First-principles data

Sn-alloyed BaTiO3 perovskite with 3 Sn on the Ti sublattice per 8 formula units, one quasi-random structure, cell and atomic positions fully optimized
functional: r2SCAN+rVV10
remark: not checked against measurements
ΔE vs. 0.625 BaTiO3 (perovskite) + 0.375 BaSnO3 (perovskite): -2.6 meV per formula unit